First-principles data

1. ZrZn₂Sb (space group I4̄m2), (100) surface plane, 6.0-Å-thick slab: GGA-PBEsol density of states within about 0.2 eV of the Fermi energy 0.601 states/eV per atom